First-principles data

AsBa3Na3Sb2 (space group P-62m), point defect Ba_Na×, 27-atom cell, chemical potentials of the pure elements
functional: PBEsol+D3(BJ)
remark: doubtful: it includes the strain energy of another functional's geometry
E_form: 0.08 eV

S4TaW (space group R3m), point defect Ta_W×, 24-atom cell, chemical potentials of the pure elements
functional: rVV10
E_form: -0.82 eV

CoF6Hf (space group R-3), point defect V_Hf×, 32-atom cell, chemical potentials of the pure elements
functional: r2SCAN
remark: doubtful: the cell isn't fully relaxed
E_form: 15.44 eV

BaMg2Sb2 (space group C2/c), point defect Mg_Sb×, 40-atom cell, chemical potentials of the pure elements
functional: LDA
remark: doubtful: it includes the strain energy of another functional's geometry
E_form: 3.24 eV